Computed values

Task: estimate the PBE result for a (11-20)-oriented AlAsInSb surface (P3m1) (thickness t = 15.3 Å).
Answer: γ$_{surf}$ 0.42 J m-2